| crystal | space group | method | mean atomic volume [A^3/atom] |
|---|---|---|---|
| orthorhombic Ru3NiGeSi | Pmn2_1 | MACE-MPA-0 (machine-learned potential) | 13.0 |